Calculated properties

LaInSb₂ in P4/mmm by r2SCAN+rVV10 → ε_2^inter(0.5 eV) 109, ε_2^inter(0.75 eV) 49, ε_2^inter(1 eV) 37, ε_2^inter(1.25 eV) 20, ε_2^inter(1.5 eV) 12, ε_2^inter(2 eV) 11
BaAg2ThI8 in P-1 by r2SCAN+rVV10 → formation enthalpy -1.14 eV/atom
GdZrSb in I4/mmm by r2SCAN+rVV10 → color coordinate L* 71, a* (CIELAB colour) 1, colour coordinate b* 1, C* 2
GaV₃O₈ in Cm by r2SCAN+U shifted to the HSE06 gap → zero-frequency electronic refractive index 2.48, high-frequency dielectric constant ε_∞ 6.17, RI at 589 nm 2.99, long-wavelength Δn 0.315, Δn(589 nm) 0.423, direct absorption edge (α = 1 μm⁻¹) 1.93 eV
SrPtAl₉ in P6₃/mmc by r²SCAN → computed band gap 0.00 eV
Cu₂PtSn in Pmmn by r²SCAN → reflectance at a wavelength of 450 nm 51 %, reflectance at a wavelength of 550 nm 51 %, reflectance at a wavelength of 633 nm 57 %, reflectance at a wavelength of 650 nm 58 %
LiAgPuBr6 in P-31c by r2SCAN+rVV10 → m(Pu) 4.07 μB, m(Br) -0.04 μB
C14H20Br3IN2 in C2/c by r2SCAN+rVV10 shifted to the HSE06 gap → zero-frequency electronic refractive index 1.80, high-frequency dielectric constant ε_∞ 3.25, RI at 589 nm 1.87, long-wavelength Δn 0.406, Δn(589 nm) 0.497, Abbe number V_d 16
Mg₄Ag₃Ge in R-3m by r²SCAN → bulk elastic modulus 67 GPa
ZnIBr in Ima2 by r2SCAN+rVV10 → mean atoms-in-molecules (AIM) charge on Zn 0.92 e, mean atoms-in-molecules (AIM) charge on I -0.39 e, mean atoms-in-molecules (AIM) charge on Br -0.53 e
C₈H₇F₃O₆PbS in P-1 by r2SCAN+rVV10 → 2p orbital population per C atom (occupied states) 2.6, VBM-referenced center of mass of the occupied C 2p partial DOS -5.55 eV, 2p orbital population per O atom (occupied states) 4.8, VBM-referenced center of mass of the occupied O 2p partial DOS -4.10 eV, 3p orbital population per S atom (occupied states) 1.4, VBM-referenced center of mass of the occupied S 3p partial DOS -7.12 eV
BaSrGaGeN in P2₁/m by r2SCAN+rVV10 shifted to the HSE06 gap → refractive index at 589 nm at 7° to the c axis 3.08, refractive index along the b axis at 589 nm 3.51, refractive index n for 589 nm light polarised nearly normal to the b–c plane 3.44
Ru₂NbSn in I4/mmm by r²SCAN → formation enthalpy -0.29 eV/atom
rock-salt TmP by r²SCAN → reflectance at a wavelength of 450 nm 34 %, reflectance at a wavelength of 550 nm 35 %, reflectance at a wavelength of 633 nm 37 %, reflectance at a wavelength of 650 nm 38 %
La₂YS₃ in I4/mmm by r²SCAN → main component V_zz of the EFG tensor at La 3.28 ×10²¹ V/m², lanthanum electric field gradient (EFG) asymmetry parameter 0.00, La quadrupolar coupling constant C_Q (absolute value) 16.3 MHz, highest La NQR frequency 3.50 MHz, main component V_zz of the EFG tensor at Y -5.19 ×10²¹ V/m², yttrium electric field gradient (EFG) asymmetry parameter 0.00
Mg₃WN₃ in Cmcm by r²SCAN → second-order elastic constant C44 76.9 GPa, second-order elastic constant C55 100 GPa, second-order elastic constant C66 156 GPa
Zr₆Pt₇Al₁₆ in Fm-3m by r²SCAN → 4d orbital population per Zr atom (occupied states) 3.2, occupied Zr 4d band center relative to the Fermi level -1.75 eV, 5d orbital population per Pt atom (occupied states) 9.0, occupied Pt 5d band center relative to the Fermi level -4.73 eV, 3p orbital population per Al atom (occupied states) 2.3, occupied Al 3p band center relative to the Fermi level -4.14 eV
Cu₂InTeS₂ in Cc by r²SCAN → 3d orbital population per Cu atom (occupied states) 9.7, occupied Cu 3d band center relative to the Fermi level -2.29 eV, 5s orbital population per In atom (occupied states) 1.0, occupied In 5s band center relative to the Fermi level -6.53 eV, 5p orbital population per In atom (occupied states) 1.6, 5s orbital population per Te atom (occupied states) 1.8
Y₆P₂Te₃S in C2/m by r2SCAN+rVV10 → real part of the relative permittivity at 633 nm 2.5, Im(ε) at 633 nm 9.6
La₃Rh₂Ga₄ in C2/m by r²SCAN → real part of the relative permittivity at 633 nm -2.3, Im(ε) at 633 nm 17
InAl3P4 in P-43m by r²SCAN → main component V_zz of the EFG tensor at In 0.00 ×10²¹ V/m², main component V_zz of the EFG tensor at Al -0.66 ×10²¹ V/m², aluminum electric field gradient (EFG) asymmetry parameter 0.00, Al quadrupolar coupling constant C_Q (absolute value) 2.35 MHz, highest Al NQR frequency 0.705 MHz, main component V_zz of the EFG tensor at P 1.16 ×10²¹ V/m²
Y₂Pd₂Ga in Immm by r²SCAN → main component V_zz of the EFG tensor at Ga -4.21 ×10²¹ V/m², gallium electric field gradient (EFG) asymmetry parameter 0.86, Ga quadrupolar coupling constant C_Q (absolute value) 17.4 MHz, highest Ga NQR frequency 9.73 MHz
Ni2In-type YbH₂ by r²SCAN → color coordinate L* 66, a* (CIELAB colour) -5, colour coordinate b* 15, C* 16
Sr3Pt2O6 in C2/c by HSE06 → computed band gap 3.60 eV